DFT results

## monoclinic In₂Al₂ZnCdO₈ (space group Cm)
HSE06 hybrid DFT results
density: 5.996 g/cm³
mean distance to the nearest neighbour: 1.925 Å
lattice constant a: 10.45 Å
lattice constant b: 6.234 Å
lattice constant c: 6.101 Å
β of the conventional cell: 124.8 °

## orthorhombic NiNb₂ (space group Fmmm)
DFT (PBEsol) results
density: 8.985 g/cm³
mean distance to the nearest neighbour: 2.593 Å
lattice constant a: 3.526 Å
lattice constant b: 4.166 Å
lattice constant c: 12.31 Å
mean distance from the Ni site to its 12 nearest neighbours: 2.714 Å

## triclinic AgTeS (space group P1)
DFT (PBEsol) results
density: 5.938 g/cm³
mean distance to the nearest neighbour: 2.407 Å
lattice constant a: 6.523 Å
lattice constant b: 6.684 Å
lattice constant c: 7.882 Å
mean distance from S to its nearest neighbour: 2.053 Å

## cubic PtWHf₂ (space group Fm-3m)
r2SCAN meta-GGA results
density: 17.05 g/cm³
mean distance to the nearest neighbour: 2.855 Å
lattice constant a: 6.594 Å
mean distance from the W site to its 8 nearest neighbours: 2.855 Å

## YInS3 (space group Cmc21)
r²SCAN+D3(BJ) results
density: 3.864 g/cm³
mean distance to the nearest neighbour: 2.506 Å
lattice constant a: 4.030 Å
lattice constant b: 19.61 Å
lattice constant c: 6.524 Å
mean distance from the Y site to its 6 nearest neighbours: 2.741 Å

## Pt3STe4Se (space group R3)
r²SCAN+D3(BJ) results
density: 9.657 g/cm³
mean distance to the nearest neighbour: 2.576 Å
lattice constant a: 6.777 Å
lattice constant c: 15.65 Å
mean distance from Se to its 3 nearest neighbours: 2.588 Å
mean distance from Te to its 3 nearest neighbours: 2.664 Å

## CaZn2P (space group Cm)
DFT (PBEsol) results
density: 4.249 g/cm³
mean distance to the nearest neighbour: 2.512 Å
lattice constant a: 10.23 Å
lattice constant b: 4.046 Å
lattice constant c: 4.071 Å
β of the conventional cell: 110.6 °

## hexagonal disodium peroxide (NaO) (space group P-6m2)
HSE06 hybrid DFT results
density: 2.551 g/cm³
mean distance to the nearest neighbour: 1.957 Å
lattice constant a: 3.666 Å
lattice constant c: 4.362 Å
mean distance from the Na site to its 6 nearest neighbours: 2.399 Å
experiment: NaO (hexagonal, P-62m): density = 2.55 g/cm³